amorphous InGaZnO4, In atom (neighbours O at 2.12, 2.15, 2.24 and 2.44 Å; nearest metal Ga at 2.96 Å; 2.63 Å from the defect) with the most spin in its sphere at an O vacancy holding one H (charge 0; as H on metal; the missing O was bonded to 1 Ga and 2 Zn; nearest metals Ga at 1.7 Å, Zn at 2.1 Å, In at 2.6 Å, Zn at 3.0 Å and Zn at 3.4 Å)
functional: r2SCAN meta-GGA
remark: not checked against measurements; a learned potential made the glass; this method's Ga and In couplings were 30 to 70% too small in two measured radicals; the isotropic part lacks core polarization; this form is never the stable one in HSE06
isotropic ¹¹⁵In hyperfine coupling: 7693 MHz
principal ¹¹⁵In hyperfine value (smallest in size): 7619 MHz
principal ¹¹⁵In hyperfine value (middle in size): 7623 MHz
principal ¹¹⁵In hyperfine value (largest in size): 7838 MHz

amorphous In-Ga-Zn oxide (In:Ga:Zn = 2:1:1), In atom (neighbours O at 2.05, 2.06, 2.07, 2.12 and 2.48 Å; nearest metal Ga at 3.09 Å; 2.77 Å from the defect) at interstitial H (charge 0; as H on metal; nearest metals Zn at 1.7 Å, In at 2.1 Å, Zn at 2.6 Å, In at 2.8 Å and In at 3.0 Å)
functional: LAK on r2SCAN geometries
remark: a learned potential made the glass; the structure isn't a minimum in HSE06; the isotropic part lacks core polarization; this form is never the stable one in HSE06
isotropic ¹¹⁵In hyperfine coupling: -47.0 MHz
principal ¹¹⁵In hyperfine value (smallest in size): -46.2 MHz
principal ¹¹⁵In hyperfine value (middle in size): -46.5 MHz
principal ¹¹⁵In hyperfine value (largest in size): -48.4 MHz